Calculations on an O atom (bonded to 1 In, 2 Ga and 1 Zn; 3.60 Å from the defect) at interstitial H (charge -1; as H on metal; nearest metals Zn at 1.7 Å, In at 2.0 Å, Ga at 2.4 Å, Zn at 3.0 Å and Ga at 3.1 Å) in melt-quenched amorphous InGaZnO4 (quench rate 3 K/ps) with DFT (r2SCAN) (remark: such values missed their lab check; a learned potential made the glass; usually not the lowest form at this charge) yield a ¹⁷O quadrupolar coupling constant C_Q of 4.36 MHz and a quadrupolar asymmetry parameter ηQ of 0.69.